formula; space group; functional; remark; result
Pt5Ni4Cu; P4/mmm; BEEF-vdW; doubtful: it includes the strain energy of another functional's geometry; formation energy from the elements -0.06 eV atom⁻¹
Cr4Mo3; C2/m; PET-OMat-S (machine-learned potential); without LO-TO splitting; maximum zone-center phonon frequency (no LO-TO splitting) 288 cm⁻¹
Ti3Ge2SiN8; R3m; r2SCAN; -; "density 5.026 g/cm3; average distance from each atom to its closest neighbor 1.884 angstrom; a 5.843 angstrom; c-axis length 14.38 angstrom; average distance from the Ti site to its 6 nearest neighbors 2.050 angstrom"
Ag7AuGa2Sb; Cm; MACE-MPA-0 (machine-learned potential); -; V/N 18.5 Å³ per atom